First-principles data

DFT-PBEsol run on Sr3LiAu2Sn3 (R32) (remark: doubtful: the cell and its end members may not have kept one structure) finished: mixing enthalpy with respect to P-6m2 SrLiSn and P-6m2 SrAuSn = 6.312 meV atom⁻¹
DFT-r2SCAN run on Au1 Li2 Sn3 Sr3 (R32) (remark: doubtful: the cell and its end members may not have kept one structure) finished: mixing enthalpy with respect to P-6m2 SrLiSn and P-6m2 SrAuSn = 11.69 meV atom⁻¹